Calculated properties

VPd<sub>9</sub>Sn<sub>2</sub> [P4/mmm, no. 123] by HSE06 -> electronic density of states near the Fermi level (within about 0.4 eV) 0.247 states/eV per atom, degree of spin polarisation around E<sub>F</sub> 9.14 %, largest single-site spin moment (m<sub>max</sub>) 1.959 μB
spinel dimagnesium silicate, Au<sub>Si</sub>, sublattice concentration 1/8 by DD-PBE0 (remark: doubtful) -> theoretical largest energy gap near the Fermi level 4.039 eV [lab value: undoped Mg2SiO4 (forsterite, Pnma): band gap 8.7 eV (300 K, normal-incidence specular reflectance)]
Nb<sub>2</sub>MoCrN<sub>4</sub> [C2/m, no. 12], N<sub>i</sub><sup>0</sup>, 32-atom host supercell by PBEsol (remark: doubtful: the cell isn't fully relaxed) -> electronic density of states near the Fermi level (within about 0.4 eV) 0.343 states/eV per atom, total spin magnetic moment of the cell 0.044 μB, largest single-site spin moment (m<sub>max</sub>) 1.750 μB
NaMg<sub>2</sub>AlS<sub>4</sub>(100) surface [I-42m, no. 121], d<sub>slab</sub> = 6.0 Å by PBEsol -> electron affinity 3.66 eV
Ti<sub>4</sub>CoPt<sub>3</sub>Si<sub>4</sub> [Pm, no. 6] by PBEsol -> electronic density of states near the Fermi level (within about 0.4 eV) 0.573 states/eV per atom
Ta<sub>2</sub>Mo(100) surface [C2/m, no. 12], d<sub>slab</sub> = 4.0 Å by N12 (remark: doubtful) -> electronic density of states near the Fermi level (within about 0.2 eV) 1.595 states/eV per atom
Ta<sub>5</sub>Re<sub>6</sub>Si [Cmmm, no. 65] by r2SCAN -> formation enthalpy -0.42 eV/atom
Li<sub>2</sub>RaSnSe<sub>4</sub>(100) surface [I-42m, no. 121], d<sub>slab</sub> = 10.7 Å by r2SCAN -> theoretical band gap E<sub>g</sub> 2.28 eV